orthorhombic NiMn (space group Pmmn) by r2SCAN => theoretical band-gap energy 0.00 eV [lab value: NiMn (L1_0, P4/mmm): band gap 0 eV (a metal, no gap)]
trigonal Sr4B2O6BrCl (space group P3m1) by r2SCAN+D3(BJ)-ATM => theoretical band-gap energy 3.74 eV
tetragonal ordered Sr1.5Ca0.5Li (space group P4/mmm) by r2SCAN => ρ(300 K) 15.4 μΩ-cm
rhombohedral Ag4LiI5 (space group R-3m) by r2SCAN => formation energy from the elements -0.61 eV per atom
orthorhombic ordered VMo0.25W0.75 (space group Fmmm) by HSE06 => incompressibility 261 GPa
tetragonal magnesium germanium nitride (MgGeN2) (space group I-42d) by r2SCAN => electron effective mass 0.25 m_0
Na2LaO6I (space group R-3), -2% biaxial strain in the (11-20) plane by r2SCAN+rVV10 => theoretical smallest direct gap 3.779 eV
NiCo2Sn2 (space group P3m1) by OFR2 => formation energy from the elements 0.00 eV per atom